Simulation summary

* MgZnO2 (No. 26), Nb incorporated on the Mg sublattice, alloy with ordered site occupancies: r2SCAN Bader charge of the Nb atom (defect charge +3) 2.73 e, Bader charge of the Nb atom (defect charge +2) 2.36 e, Bader charge of the Nb atom (defect charge +1) 2.26 e